When InCuSn$_2$ (space group P-6m2) is calculated with GGA-PBEsol, the density of states within about 0.2 eV of the Fermi level is 0.416 states/eV per atom, the Drude plasma energy (mean over directions) is 8.030 eV, the Drude plasma energy (in the basal plane) is 8.272 eV, the Drude plasma energy (along c) is 7.522 eV, the resistivity times mean free path, ρλ (mean over directions) is 9.157 10⁻¹⁶ Ω m² and the resistivity times mean free path, ρλ (in the basal plane) is 8.827 10⁻¹⁶ Ω m².
We ran GGA-PBE on gamma-MoC (space group P-6m2) and found that its volume is 10.4 Å³ per atom.
We ran revPBE on MoSi2-type PdTi$_2$ ((001) plane strained biaxially by -0.75%) and found that its density of states within about 0.2 eV of the Fermi level is 0.703 states/eV per atom, its mean Fermi velocity is 3.812 10⁵ m/s, its energy relative to the unstrained cell is 0.937 meV/atom and its mean in-plane stress, positive in tension is -1.074 GPa.
We ran LDA on rocksalt BaO and found that its bulk modulus is 86 GPa. Measurements on BaO (Fm-3m) find a bulk modulus of 66.2 GPa (halite, 298 K, isothermal, K' fixed at 5.7).